DFT results

When a W substitutional on Zn (W_Zn) in rhombohedral ZnInGaO4 (indium gallium zinc oxide) [R3m] (ordered approximant, net defect charge +4 e, 1×10²⁶ defects/m³, e-ph scattering omitted) is calculated with HSE06 (partly with r2SCAN force constants) + T-matrix and Boltzmann transport (remark: the same calculation in r2SCAN missed its lab check on dopants that give free carriers; the defect's scattering is probably a little low; the real, disordered material conducts heat much less well), the average defect scattering rate of 0.5 THz phonons from the force-constant difference alone is 0.067 ns⁻¹ and the average defect scattering rate of 1 THz phonons from the force-constant difference alone is 1.3 ns⁻¹. When interstitial As in 4H-SiC [P63mc] (4H polytype, charge +5, no free-carrier scattering, 1e20 defects/cm³) is calculated with PBEsol (partly with r2SCAN force constants) + T-matrix and Boltzmann transport (remark: the same calculation in r2SCAN missed its lab check on dopants that give free carriers; the defect's scattering is probably a little low; from a small supercell, whose images affect the defect strongly), the average defect scattering rate of 2 THz phonons from the force-constant difference alone is 0.15 ns⁻¹, the average defect scattering rate of 3 THz phonons from the force-constant difference alone is 0.99 ns⁻¹, the average defect scattering rate of 4 THz phonons from the force-constant difference alone is 4.2 ns⁻¹, the average defect scattering rate of 6 THz phonons from the force-constant difference alone is 37 ns⁻¹, the average defect scattering rate of 8 THz phonons from the force-constant difference alone is 200 ns⁻¹ and the average defect scattering rate of 12 THz phonons from the force-constant difference alone is 270 ns⁻¹. We ran r2SCAN + T-matrix and Boltzmann transport on Ba on C's site in C [Fd-3m] (charge -2, no free-carrier scattering, 1e20 defects/cm³) (remark: this method missed its lab check on dopants that give free carriers) and found that its average defect scattering rate of 4 THz phonons from the force-constant difference alone is 1.4 ns⁻¹, its average defect scattering rate of 6 THz phonons from the force-constant difference alone is 8.8 ns⁻¹, its average defect scattering rate of 8 THz phonons from the force-constant difference alone is 42 ns⁻¹, its average defect scattering rate of 12 THz phonons from the force-constant difference alone is 380 ns⁻¹, its average defect scattering rate of 16 THz phonons from the force-constant difference alone is 190 ns⁻¹ and its average defect scattering rate of 24 THz phonons from the force-constant difference alone is 180 ns⁻¹. When a substitutional W impurity (W_Si) in diamond cubic silicon [Fd-3m] (q = -1, S = 1/2, n_def = 1 × 10²⁰ cm⁻³, no scattering by free electrons or holes) is calculated with r2SCAN + T-matrix and Boltzmann transport (remark: this method missed its lab check on dopants that give free carriers; leaves out scattering by the defect's spin or reorientation; sensitive to a small gap between the defect's levels), the average defect scattering rate of 1 THz phonons from the force-constant difference alone is 0.16 ns⁻¹, the average defect scattering rate of 1.5 THz phonons from the force-constant difference alone is 0.76 ns⁻¹, the average defect scattering rate of 2 THz phonons from the force-constant difference alone is 2.3 ns⁻¹, the average defect scattering rate of 3 THz phonons from the force-constant difference alone is 19 ns⁻¹, the average defect scattering rate of 4 THz phonons from the force-constant difference alone is 130 ns⁻¹ and the average defect scattering rate of 6 THz phonons from the force-constant difference alone is 87 ns⁻¹. We ran PBEsol (partly with r2SCAN force constants) + T-matrix and Boltzmann transport on Mn on Ga's site in β-Ga2O3 [C2/m] (octahedral Ga site, neutral, 4 unpaired electrons, 1e20 defects/cm³) (remark: the same calculation in r2SCAN missed its lab check; leaves out scattering by the defect's spin or reorientation) and found that its average defect scattering rate of 1.5 THz phonons from the force-constant difference alone is 1.5 ns⁻¹, its average defect scattering rate of 2 THz phonons from the force-constant difference alone is 5.4 ns⁻¹, its average defect scattering rate of 3 THz phonons from the force-constant difference alone is 12 ns⁻¹, its average defect scattering rate of 4 THz phonons from the force-constant difference alone is 16 ns⁻¹ and its average defect scattering rate of 6 THz phonons from the force-constant difference alone is 16 ns⁻¹. We ran PBEsol (partly with r2SCAN force constants) + T-matrix and Boltzmann transport on a Cd substitutional on In (Cd_In) in bixbyite indium oxide (In site with C2 symmetry, charge state -1, free-carrier scattering neglected, defect concentration 1 × 10²⁰ cm⁻³) (remark: the same calculation in r2SCAN missed its lab check on dopants that give free carriers; the defect's scattering is probably a little low) and found that its average defect scattering rate of 0.5 THz phonons from the force-constant difference alone is 0.0051 ns⁻¹, its average defect scattering rate of 1 THz phonons from the force-constant difference alone is 0.086 ns⁻¹, its average defect scattering rate of 1.5 THz phonons from the force-constant difference alone is 0.54 ns⁻¹, its average defect scattering rate of 2 THz phonons from the force-constant difference alone is 3.0 ns⁻¹, its average defect scattering rate of 3 THz phonons from the force-constant difference alone is 23 ns⁻¹ and its average defect scattering rate of 4 THz phonons from the force-constant difference alone is 24 ns⁻¹. We ran HSE06 (partly with r2SCAN force constants) + T-matrix and Boltzmann transport on a Rh substitutional on Si (Rh_Si) in beta-silicon nitride [P63/m] (defect charge +1, concentration 1e20 cm⁻³, carrier-phonon scattering not included) (remark: the same calculation in r2SCAN missed its lab check on dopants that give free carriers; the defect's scattering is probably a little low; this method makes the pure crystal's conductivity far too high) and found that its average defect scattering rate of 2 THz phonons from the force-constant difference alone is 1.5 ns⁻¹, its average defect scattering rate of 3 THz phonons from the force-constant difference alone is 24 ns⁻¹, its average defect scattering rate of 4 THz phonons from the force-constant difference alone is 46 ns⁻¹, its average defect scattering rate of 6 THz phonons from the force-constant difference alone is 150 ns⁻¹, its average defect scattering rate of 8 THz phonons from the force-constant difference alone is 150 ns⁻¹ and its average defect scattering rate of 12 THz phonons from the force-constant difference alone is 120 ns⁻¹. We ran PBEsol (partly with r2SCAN force constants) + T-matrix and Boltzmann transport on a Cr substitutional on Al (Cr_Al) in cubic aluminum phosphide (charge state +1, 2 unpaired electrons, free-carrier scattering neglected, defect concentration 1 × 10²⁰ cm⁻³) (remark: the same calculation in r2SCAN missed its lab check on dopants that give free carriers; the defect's scattering is probably a little low; leaves out scattering by the defect's spin or reorientation) and found that its average defect scattering rate of 1 THz phonons from the force-constant difference alone is 0.089 ns⁻¹, its average defect scattering rate of 1.5 THz phonons from the force-constant difference alone is 0.52 ns⁻¹, its average defect scattering rate of 2 THz phonons from the force-constant difference alone is 1.9 ns⁻¹, its average defect scattering rate of 3 THz phonons from the force-constant difference alone is 13 ns⁻¹, its average defect scattering rate of 4 THz phonons from the force-constant difference alone is 35 ns⁻¹ and its average defect scattering rate of 6 THz phonons from the force-constant difference alone is 47 ns⁻¹. We ran HSE06 (partly with r2SCAN force constants) + T-matrix and Boltzmann transport on interstitial Ti in BN [F-43m] (neutral, 1e20 defects/cm³) (remark: the same calculation in r2SCAN missed its lab check; from a small supercell, whose images affect the defect strongly) and found that its average defect scattering rate of 3 THz phonons from the force-constant difference alone is 0.37 ns⁻¹, its average defect scattering rate of 4 THz phonons from the force-constant difference alone is 1.2 ns⁻¹, its average defect scattering rate of 6 THz phonons from the force-constant difference alone is 7.2 ns⁻¹, its average defect scattering rate of 8 THz phonons from the force-constant difference alone is 28 ns⁻¹, its average defect scattering rate of 12 THz phonons from the force-constant difference alone is 210 ns⁻¹ and its average defect scattering rate of 16 THz phonons from the force-constant difference alone is 240 ns⁻¹. When the Fe interstitial (Fe_i) in rocksalt magnesium oxide (charge state +3, 5 unpaired electrons, free-carrier scattering neglected, defect concentration 1 × 10²⁰ cm⁻³) is calculated with HSE06 (partly with r2SCAN force constants) + T-matrix and Boltzmann transport (remark: the same calculation in r2SCAN missed its lab check on dopants that give free carriers; the defect's scattering is probably a little low; leaves out scattering by the defect's spin or reorientation), the average defect scattering rate of 2 THz phonons from the force-constant difference alone is 500 ns⁻¹, the average defect scattering rate of 3 THz phonons from the force-constant difference alone is 650 ns⁻¹, the average defect scattering rate of 4 THz phonons from the force-constant difference alone is 650 ns⁻¹, the average defect scattering rate of 6 THz phonons from the force-constant difference alone is 300 ns⁻¹, the average defect scattering rate of 8 THz phonons from the force-constant difference alone is 280 ns⁻¹ and the average defect scattering rate of 12 THz phonons from the force-constant difference alone is 350 ns⁻¹. We ran HSE06 (partly with r2SCAN force constants) + T-matrix and Boltzmann transport on a Pb substitutional on Ga (Pb_Ga) in alpha-gallium nitride (defect charge -1, concentration 1e20 cm⁻³, carrier-phonon scattering not included) (remark: the same calculation in r2SCAN missed its lab check on dopants that give free carriers; the defect's scattering is probably a little low) and found that its average defect scattering rate of 1 THz phonons from the force-constant difference alone is 0.19 ns⁻¹, its average defect scattering rate of 1.5 THz phonons from the force-constant difference alone is 1.1 ns⁻¹, its average defect scattering rate of 2 THz phonons from the force-constant difference alone is 5.2 ns⁻¹, its average defect scattering rate of 3 THz phonons from the force-constant difference alone is 130 ns⁻¹, its average defect scattering rate of 4 THz phonons from the force-constant difference alone is 84 ns⁻¹ and its average defect scattering rate of 6 THz phonons from the force-constant difference alone is 55 ns⁻¹. We ran r2SCAN + T-matrix and Boltzmann transport on a Nb substitutional on Ga (Nb_Ga) in zincblende gallium arsenide (q = +1, S = 1/2, n_def = 1 × 10²⁰ cm⁻³, no scattering by free electrons or holes) (remark: this method missed its lab check on dopants that give free carriers; the defect's scattering is probably a little low; leaves out scattering by the defect's spin or reorientation; sensitive to a small gap between the defect's levels) and found that its average defect scattering rate of 0.5 THz phonons from the force-constant difference alone is 0.091 ns⁻¹, its average defect scattering rate of 1 THz phonons from the force-constant difference alone is 2.1 ns⁻¹, its average defect scattering rate of 1.5 THz phonons from the force-constant difference alone is 21 ns⁻¹, its average defect scattering rate of 2 THz phonons from the force-constant difference alone is 74 ns⁻¹, its average defect scattering rate of 3 THz phonons from the force-constant difference alone is 45 ns⁻¹ and its average defect scattering rate of 4 THz phonons from the force-constant difference alone is 7.1 ns⁻¹. We ran r2SCAN + T-matrix and Boltzmann transport on a Co substitutional on Zn (Co_Zn) in wurtzite zinc oxide [P63mc] (charge state +1, 4 unpaired electrons, free-carrier scattering neglected, defect concentration 1 × 10²⁰ cm⁻³) (remark: this method missed its lab check on dopants that give free carriers; the defect's scattering is probably a little low; leaves out scattering by the defect's spin or reorientation; the change in the bonds probably reaches beyond the atoms calculated) and found that its average defect scattering rate of 1.5 THz phonons from the force-constant difference alone is 0.42 ns⁻¹, its average defect scattering rate of 2 THz phonons from the force-constant difference alone is 1.3 ns⁻¹, its average defect scattering rate of 3 THz phonons from the force-constant difference alone is 20 ns⁻¹ and its average defect scattering rate of 4 THz phonons from the force-constant difference alone is 21 ns⁻¹. We ran r2SCAN + T-matrix and Boltzmann transport on the Al interstitial (Al_i) in cubic indium arsenide [F-43m] (defect charge +3, concentration 1e20 cm⁻³, carrier-phonon scattering not included) (remark: this method missed its lab check on dopants that give free carriers; the defect's scattering is probably a little low; the host's gap nearly or wholly closes in this functional) and found that its average defect scattering rate of 0.5 THz phonons from the force-constant difference alone is 0.033 ns⁻¹, its average defect scattering rate of 1 THz phonons from the force-constant difference alone is 3.3 ns⁻¹, its average defect scattering rate of 1.5 THz phonons from the force-constant difference alone is 77 ns⁻¹ and its average defect scattering rate of 2 THz phonons from the force-constant difference alone is 62 ns⁻¹. We ran r2SCAN + T-matrix and Boltzmann transport on the F interstitial (F_i) in zincblende GeSi [F-43m] (ordered approximant, net defect charge +1 e, 1×10²⁶ defects/m³, e-ph scattering omitted) (remark: this method missed its lab check on dopants that give free carriers; the real, disordered material conducts heat much less well; rough, as an atom is too loosely held to be harmonic; its structure depends on the supercell's size) and found that its average defect scattering rate of 0.5 THz phonons from the force-constant difference alone is 0.037 ns⁻¹, its average defect scattering rate of 1 THz phonons from the force-constant difference alone is 6.3 ns⁻¹, its average defect scattering rate of 1.5 THz phonons from the force-constant difference alone is 5.7 ns⁻¹, its average defect scattering rate of 2 THz phonons from the force-constant difference alone is 53 ns⁻¹, its average defect scattering rate of 3 THz phonons from the force-constant difference alone is 52 ns⁻¹ and its average defect scattering rate of 4 THz phonons from the force-constant difference alone is 34 ns⁻¹. When an In substitutional on Zn (In_Zn) in zincblende zinc selenide [F-43m] (defect charge +1, concentration 1e20 cm⁻³, carrier-phonon scattering not included) is calculated with PBEsol (partly with r2SCAN force constants) + T-matrix and Boltzmann transport (remark: the same calculation in r2SCAN missed its lab check on dopants that give free carriers; the defect's scattering is probably a little low), the average defect scattering rate of 0.5 THz phonons from the force-constant difference alone is 0.010 ns⁻¹, the average defect scattering rate of 1 THz phonons from the force-constant difference alone is 0.22 ns⁻¹, the average defect scattering rate of 1.5 THz phonons from the force-constant difference alone is 2.7 ns⁻¹, the average defect scattering rate of 2 THz phonons from the force-constant difference alone is 21 ns⁻¹ and the average defect scattering rate of 3 THz phonons from the force-constant difference alone is 3.9 ns⁻¹.